Formula, Space group, Method, Heat of formation [eV per atom]
tantalum aluminum silicide (Ta3AlSi5), C2, DFT (r2SCAN), -0.45
LuUO4, I41/amd, hybrid DFT (HSE06), -3.67
Cd16InGe8Si8P31, P1, r2SCANh, -0.21
lanthanum magnesium oxide (La2MgO4), P4/nmm, hybrid DFT (HSE06), -3.24
SrMg2N2, P-3m1, r2SCAN+rVV10, -0.94
FeSi5(P2O7)6, P-1, DFT (r2SCAN), -2.41
BiMgSbO6, P42nm, DFT (r2SCAN), -1.67
dhcp La, -, DFT (r2SCAN), 0.00